First-principles data

r2SCAN+SOC run on ordered InP0.5As0.25Sb0.25 (#160) finished: bulk modulus = 57 GPa
DFT (PBEsol) run on Nb3WO8 (C2/m) finished: bulk modulus = 267 GPa
GFN1-xTB (tight binding) run on MoSSe (P-3m1) (remark: doubtful: it relaxed to a cell whose proportions differ from the given one's by over 8%) finished: bulk modulus = 47 GPa
DFT (PBE) run on zinc-blende SnC (F-43m) finished: bulk modulus = 122 GPa
MACE-MPA-0 (machine-learned potential) run on In2GaN3 (#8) finished: bulk modulus = 124 GPa
DFT (PBE) run on ordered Ga0.5Al0.5N (#156) finished: bulk modulus = 184 GPa
PET-OMat-S (machine-learned potential) run on AgV2Sb3 (#115) finished: bulk modulus = 98 GPa
r2SCAN meta-GGA run on TaSiC2 (#160) finished: bulk modulus = 211 GPa